Q: What does VASP (PBE) give for strained Si(111) (+0.5%) functionalized with ⅔ monolayer of H and ⅓ monolayer of I?
A: The grafting energy is -0.247 eV per site and the electron affinity is 4.45 eV.